r²SCAN ΔSCF predicts that Hf on In's site next to a vacancy of In in InGaZnO4 (P2/m) (Ga and Zn ordered in rows, charge -2, on the In site with 6 O at 2.15 to 2.21 Å and the In site with 6 O at 2.17 to 2.23 Å, atom: O with 1 Zn at 1.88 Å and 2 In at 2.06 Å, 2.4 Å from the defect) (remark: such values missed their lab check) has a ΔEB(O 1s) relative to the same site in the perfect lattice of -1.56 eV, an O 1s BE shift referenced to the mean over O sites in the pristine host of -1.80 eV, an O 1s initial-state CLS vs. the equivalent site in defect-free bulk of -1.69 eV and a final-state relaxation contribution to the O 1s BE shift from the perfect-lattice value at the same site of 0.13 eV. HSE06 on r²SCAN+rVV10 geometries predicts that monoclinic (P21/c) Hf0.5Zr0.5O2 with N on 6.25% of the anion sites and compensating vacancies on 3.12% of the O sites (stress-free, one quasi-random Hf16Zr16O58N4 cell) (remark: not checked against measurements) has an energy referenced to the polar Pca21 structure of -74.3 meV per formula unit. PBE0-D3(BJ)//ωB97X-D3(BJ) predicts that the electron-attachment-induced cleavage of vapor-phase GeH2Br2 into neutral GeHBr2 and the atomic hydrogen anion (remark: not checked against measurements) has a thermochemical threshold Eth(0 K) of 2.60 eV. scalar-relativistic ωB97M-V gives an isolated system of one neutral potassium atom and one neutral gallium atom (b = 0 trajectory on the lowest electronic state found, as a function of relative translational energy) (remark: not checked against measurements) a minimum internuclear distance at a collision energy of 1 eV of 2.262 Å, a minimum internuclear distance at a collision energy of 3 eV of 1.976 Å, a minimum internuclear distance at a collision energy of 10 eV of 1.613 Å, a minimum internuclear distance at a collision energy of 30 eV of 1.302 Å, a minimum internuclear distance at a collision energy of 100 eV of 0.991 Å and a minimum internuclear distance at a collision energy of 300 eV of 0.731 Å. RPBE predicts that Cu-site Nb in copper dialuminide (I4/mcm) (remark: not checked against measurements) has a defect formation energy relative to the lowest-energy Nb site at the Cu-rich limit where a native defect becomes spontaneous of 1.77 eV, a defect formation energy relative to the lowest-energy Nb site at the Al-rich limit where a native defect becomes spontaneous of 0.64 eV and a formation energy above that of the most favorable Nb site, for chemical potentials at the middle of their allowed range of 1.21 eV. ωB97M-V//ωB97X-D3(BJ) gives the gas-phase dissociation SnMeBr2⁻ → SnBr2 + CH3⁻ (remark: not checked against measurements) a dissociation energy at 0 K of 4.16 eV. LAK with a full core hole on r²SCAN geometries gives an O atom (neighbours Zn at 1.93 Å (which has 4 O), Zn at 2.01 Å (4 O), Zn at 2.03 Å (4 O), In at 2.11 Å (5 O)) in amorphous 1:1:2 indium-gallium-zinc oxide (no defects, quench #2, broadening = 1 eV, energy calibrated to expt. ZnO peak) (remark: such values missed their lab check; a learned potential made the glass) an O K-edge XANES onset energy at σ = 0.25 Mb of 532.12 eV, an intensity-weighted mean energy of the O K-edge absorption (528–548 eV) of 538.49 eV, an oxygen K-edge absorption peak energy (1st of 3 peaks) of 534.3 eV, a photon energy of O K-edge absorption peak 2 of 3 of 537.4 eV and an energy of the 3rd of 3 peaks in the O K-edge XAS spectrum of 543.2 eV. ωB97M-V/SMD//B3LYP-D4 gives water attack on cluster-modeled B2O3 (B(OH)2-OB(OH)2) with B-O bond rupture in aqueous solution (associative pathway in pure water, 3 extra explicit H2O) (remark: this method missed its lab check) an electronic energy of the pre-reaction complex with respect to the separated reactants of -33.7 kJ/mol, an electronic energy of transition state 1 (boron–oxygen bond formation) referenced to the infinitely separated reactants of -12.4 kJ/mol, an electronic energy of the first intermediate (adduct) relative to the separated reactants of -21.8 kJ/mol, a TS2 electronic energy (H transfer, vs. free reactants) of -7.8 kJ/mol, an electronic energy of the addition intermediate Int2 relative to the separated-reactant asymptote of -8.0 kJ/mol and an electronic energy of the third transition state (hydrogen transfer) with respect to the separated reactants of 2.7 kJ/mol. transition-state theory on r²SCAN+rVV10 gives the reaction NMe3 → C3H9N* (in which the surface's N-Si bond parts; NMe3 = trimethylamine) on amorphous Si3N4 with 4.3 NH2 and 4.3 NH per nm² (1.16 nm² cell, gas at 10 Pa) (remark: this method missed its lab check on sticking probabilities; its edge-sharing tetrahedra may be unusually reactive; one patch of a glass that a learned potential made; other bonds change too; the slab has a lower form) a log10(k_rev/s⁻¹) at 250 °C of 2.0. DFT-r2SCAN gives Ti at the (20-21)[1-210] symmetric tilt grain boundary of hcp Ru (area per solute atom of 0.72 nm²) (remark: only its sign was checked against measurements; the host has moments that may be an artifact) a free-surface minus interface segregation energy per solute atom (Rice-Wang, negative = embrittling), with the most stable site on either fracture surface of -0.06 eV and a W_sep(segregated) − W_sep(clean), solute at the lowest-energy site on either fracture surface of -0.01 J/m2. ωB97M-V//ωB97X-D3(BJ) gives gaseous Mo(NtBu)Br2⁻ (quartet, anion of: dibromo(tert-butylimido)molybdenum) (remark: a ground state's spin is unsure) a relative electronic energy of the doublet state (quartet = 0) of 0.01 eV. ωB97M-V/SMD//B3LYP-D4 with no outer waters gives the aqueous conversion of [Cu(C2O4)(H2O)4] (octahedral, doublet, ligand bound by 2 carboxyl O) to [Cu(C2O4)(H2O)2] (square planar, doublet, ligand bound by 2 carboxyl O) (balanced by liquid water; ligand, in any protonation state: oxalate) (remark: not checked against measurements) a ΔG° at 25 °C of 5.0 kJ/mol. PBE0-D3(BJ) predicts that gaseous [ScH3]2 has a dipole moment of 0.00 D, a HOMO energy level of -7.28 eV, a theoretical frontier orbital energy gap of 5.11 eV, a ZPE of 99.1 kJ/mol, a S⦵(298 K) of 275 J/(mol K) and a harmonic wavenumber of the strongest infrared band of 1525 cm⁻¹. DFT-r2SCAN gives an O atom (bonded to 3 In; 3.50 Å from the defect) at interstitial H (charge -1; as a hydroxyl; nearest metals Zn at 2.6 Å, In at 2.7 Å, In at 2.8 Å, Zn at 2.9 Å and In at 3.1 Å) in amorphous In-Zn oxide (In:Zn = 2:1) (remark: not checked against measurements; a learned potential made the glass; it may ionize in a larger cell; metals trap two of the electrons, and in HSE06 such forms are almost never as stable as charge +1; without the cell's charged background, about 0.2 eV higher per unit of positive charge; with the core hole its sign may differ) a ΔEB(O 1s, initial state) with respect to the pristine-film O average of -0.22 eV and a defect-induced initial-state shift in the O 1s binding energy of the same atom of -0.03 eV. one-shot HSE06 on r²SCAN+rVV10 orbitals and geometries predicts that an unsupported 8-cation-layer HfO2 (112) slab cleaved from the tetragonal P42/nmc phase (indices for (a, b, c) = (3.6, 3.6, 5.2) Å, 4 H2O(ads) per 36 Å² on each side) (remark: not checked against measurements; it may have no barrier to the lower form; only metastable) has an energy with respect to the bulk monoclinic (P21/c) phase and isolated H2O at 0 K of 15.3 meV per cation. optB88-vdW//rev-vdW-DF2 predicts that SiH adlayer on Si-terminated NbSi2(10-12) (slab cell with a surface area of 1.53 nm²) (remark: not checked against measurements) has an E_f per adsorbate at 0.7 nm⁻² (average, referenced to SiH4(g) and H2(g)) of -0.62 eV, an E_f per adsorbate at 2.0 nm⁻² (average, referenced to SiH4(g) and H2(g)) of -0.67 eV, an E_f per adsorbate at 3.9 nm⁻² (average, referenced to SiH4(g) and H2(g)) of -0.65 eV, an E_f per adsorbate at 5.9 nm⁻² (average, referenced to SiH4(g) and H2(g)) of -0.54 eV, an E_f per adsorbate at 7.8 nm⁻² (average, referenced to SiH4(g) and H2(g)) of -0.42 eV and an E_f per adsorbate at 9.8 nm⁻² (average, referenced to SiH4(g) and H2(g)) of -0.34 eV. DD-RSH-CAM predicts that Sc-site Fe in ScAl7N8 (Cm) (chemically ordered alloy) (remark: less sure for a partly filled d or f shell; a charge may not be stable; this method missed its lab check) has an ε(+2/+1) − Ev of 0.13 eV and an Ec − ε(+2/+1) of 5.89 eV. DFT-HSE06 gives O in an interstitial position next to a vacant Si site in 4H-silicon carbide (P6_3mc) (4H polytype, charge -1, spin 1/2, on the hexagonal site of Si, about Cs symmetry, nucleus: Si with 4 C at 1.87 to 1.90 Å, 4.56 Å from the atom with the most spin, mean of 2 alike) an integrated spin magnetization in the atom's Voronoi volume of 0.008 electrons, a s-projected spin magnetization within the atom's PAW sphere of 0.001 electrons, a site-projected net spin of p character (PAW sphere) of 0.003 electrons and a d contribution to the site's PAW-sphere spin magnetisation of 0.001 electrons. DFT-PBEsol predicts that Si in an interstitial position in wurtzite gallium(III) nitride (P6_3mc) (net charge +4 e) has a minimum silicon–nitrogen separation r_min of 1.72 Å, a k_stretch(Si–N) for the nearest N of 18.2 eV/Å², a d(Si–N) for the 2nd–3rd nearest N atoms of 1.79 Å, a Si–N stretching force constant for the 2nd to 3rd nearest N atoms of 11.1 eV/Å², a Si–N distance (4th nearest N atom) of 1.82 Å and a bond-stretching force constant k between Si and its 4th closest N atom of 8.4 eV/Å². PBE0-D3(BJ)//ωB97X-D3(BJ) gives the gas-phase dissociation Zr(CF3)Cl3 → ZrCl3 + CF3 (remark: not checked against measurements) a BDE(0 K) of 2.66 eV. transition-state theory on ωB97M-V//r²SCAN+rVV10 predicts that the reaction O-H* + ZnEt2 → O-ZnEt* + C2H6 (ZnEt2 = diethylzinc) on OH-terminated amorphous Al2O3 (7.2 OH nm⁻²) (1.11 nm² supercell, gas pressure 10 Pa) (remark: r2SCAN+rVV10 missed its lab check on sticking probabilities; one patch of a glass that a learned potential made; the slab has a lower form) has a log10 of the net rate per site in s⁻¹ at 150 °C, ignoring competing reactions of 4.3, a log10 of the net rate per site in s⁻¹ at 250 °C, ignoring competing reactions of 4.1, a log10 of the net rate per site in s⁻¹ at 350 °C, ignoring competing reactions of 3.5 and a log10 of the net rate per site in s⁻¹ at 450 °C, ignoring competing reactions of 2.9. harmonic transition-state theory on rev-vdW-DF2 gives ring-opening reaction of cyclo[CCCH2CH2CH(O)CH]* to adsorbed CCH2CH2CH(O)CHC over W(110) (remark: this method missed its lab check on barriers) a log10 of the forward rate coefficient in s⁻¹ at 200 °C of 5.1, a log10 of the forward rate coefficient in s⁻¹ at 300 °C of 6.5, a log10 of the forward rate coefficient in s⁻¹ at 400 °C of 7.5 and a log10 kb(300 °C) in s⁻¹, backward reaction of 2.9. transition-state theory on HSE06-D3(BJ)//r²SCAN+rVV10 gives PH3 adsorbed on methylated amorphous SiO2 with 2.8 × 10¹⁴ Si-CH3/cm² and 1.4 × 10¹⁴ OH/cm² (SiOCH model) (in-plane cell area 1.45 nm²) (remark: not checked against measurements; one patch of a glass that a learned potential made; the slab may have a lower form) an Ea(molecular desorption, 250 °C) in the Arrhenius rate law of 0.39 eV, a log10(k_des/s⁻¹) for molecular desorption at 150 °C of 9.8, a log10(k_des/s⁻¹) for molecular desorption at 250 °C of 10.7, a log10(k_des/s⁻¹) for molecular desorption at 350 °C of 11.3 and a log10(k_des/s⁻¹) for molecular desorption at 450 °C of 11.7. HSE06 on r²SCAN geometries predicts that an O atom (bonded to 1 Ga and 3 Zn; 3.99 Å from the defect) at an O vacancy holding one H (charge +1; as H on metal; the missing O was bonded to 2 Ga and 2 Zn; nearest metals Ga at 1.8 Å, Zn at 2.1 Å, Ga at 2.4 Å, Zn at 2.6 Å and Ga at 3.4 Å) in amorphous Ga-Zn mixed oxide with a molar Ga-to-Zn ratio of 2:1 (remark: such values missed their lab check; a learned potential made the glass) has a C_Q (e²qQ/h) of ¹⁷O of -4.35 MHz.